Q: What does r2SCAN+SOC give for the (11-20) surface of SiGe (space group P3m1) (8.0 Å film, hydrogen-capped) (remark: doubtful: it includes the strain energy of another functional's geometry)?
A: The E_surf with the bulk solid and H₂ molecules as reference states is 0.224 J/m2.

Task: estimate the PBE+D3(BJ) result for the 3C-silicon carbide (110) surface (slab thickness 6.2 Å, H-passivated) (remark: doubtful: it includes the strain energy of another functional's geometry).
Answer: E_surf with the bulk solid and H₂ molecules as reference states 0.212 J/m2

Q: What does DFT (PBEsol) give for the ordered Sn₀.₅Ge₀.₅ (110) surface (space group #216) (slab thickness 6.5 Å, H-passivated)?
A: The E_surf with the bulk solid and H₂ molecules as reference states is 0.415 J/m2.

Task: estimate the DFT (PBEsol) result for the diamond-cubic germanium (111) surface (slab thickness 16.4 Å, H-passivated).
Answer: E_surf with the bulk solid and H₂ molecules as reference states 0.314 J/m2

Q: What does MACE-MPA-0 (machine-learned potential) give for the (11-20) surface of GeSi3 (space group P3m1) (3.9 Å film, hydrogen-capped)?
A: The E_surf with the bulk solid and H₂ molecules as reference states is 0.044 J/m2.